Formula; Space group; System; Theory; Result; expt.
ordered CGe0.6Si0.4; Cm; -; PET-MAD-S 1.6 (machine-learned potential); bulk modulus 185 GPa; -
K2TaNbO6; R3m; -; r2SCAN; calculated band gap 2.54 eV; KTa0.5Nb0.5O3 (alloy): band gap = 3.6 eV
ordered Sc0.75In0.25N; C2/m; +1.5% equibiaxial strain in (001); r2SCAN; hole mass (harmonic mean over directions) 0.607 m_e; -
Bi7Sb; R3m; +2% [0001] uniaxial strain; PBE; mean transverse strain -0.385 %; -